Calculated properties

Crystal & Functional & Remark & Result \\
\hline
amorphous Ge$_{25}$As$_{14}$Se$_{61}$ & r2SCAN+rVV10 & a learned potential made the glass; its conductivities tend to be high & Cahill-Pohl minimum thermal conductivity at 300 K 0.27 W/(m·K); high-temperature amorphous limit of thermal conductivity (Cahill–Pohl) 0.27 W/(m·K); longitudinal sound velocity 2.23 km s⁻¹; v$_T$ 1.23 km s⁻¹ \\
amorphous Si80Na15Zn5 oxide & r2SCAN+rVV10 & a learned potential made the glass; this method failed its lab check; its conductivities tend to be low & k$_{AF}$ (T = 300 K) 0.874 W/(m·K); α(300 K) 0.485 mm²/s \\